Computed values

Al2InSc2N5 (R3m) | r2SCAN (remark: doubtful: two programs disagree under PBEsol) | optical birefringence (extraordinary minus ordinary): -0.038
InGa2AlO6 (R-3) | PBEsol | optical birefringence (extraordinary minus ordinary): -0.172
HfSn2O6 (P-31m) | PBEsol (remark: doubtful: two programs disagree under PBEsol) | optical birefringence (extraordinary minus ordinary): -0.067
Ba3NF3 (Pm-3m) | PBEsol | optical birefringence (extraordinary minus ordinary): 0.000